* CuCeOS (100) (P4/nmm, No. 129), 3.8 Å thin film: HSE06 ionization potential 4.69 eV
* Ca2WO5 (C2), (001) surface, 16.1 Å film: BLYP ionization potential 4.88 eV
* Na3Ba3AsSb2 (P-62m), (10-10) surface, 7.2 Å film: PBEsol ionization potential 2.95 eV
* ZrTiTe3 (P21/m), (010) surface, 7.6 Å film: r2SCAN+D3(BJ)-ATM ionization potential 4.70 eV
* SnTi2Hf2S10, Te substituting for S (next to 1 Sn and 2 Ti) in a sheet, on 1 of 30 sublattice sites: r2SCAN+rVV10 ionization potential 6.38 eV
* TiCdNa2O4 (100) (I-4, No. 82), 12.7 Å thin film: N12-SX ionization potential 6.82 eV
* Mg2Sc2MnS6 (C2/m), (110) surface, 5.2 Å film: HSE06 ionization potential 5.89 eV
* YSiTe3 (P-31m, No. 162), freestanding sheet, 1-layer: r2SCAN+rVV10 ionization potential 5.95 eV
* TiSi3C4 (010) (Cm, No. 8), 7.8 Å thin film: optB88-vdW ionization potential 4.93 eV
* TiNa2O3 (001) (C2/c, No. 15), 5.0 Å thin film: r²SCAN ionization potential 4.86 eV
* WHfMn2O8 (010) (Cmmm, No. 65), 3.5 Å thin film: r2SCAN+rVV10 (remark: not the ground state) ionization potential 7.38 eV
* Cs2MgCl4 (I4/mmm), (100) surface, 7.6 Å film: LDA ionization potential 5.66 eV
* AgCuAl2Se4 (I-42m), (100) surface, 5.6 Å film: r2SCAN+D3(BJ) ionization potential 5.74 eV
* SrCaCu2As2 (P-3m1), (11-20) surface, 6.3 Å film: r²SCAN ionization potential 3.97 eV
* AgBaSbSe3 (010) (P21/m, No. 11), 10.6 Å thin film: HLE17 ionization potential 5.58 eV
* HfSbTe (Immm), (100) surface, 3.8 Å film: AM05 ionization potential 4.33 eV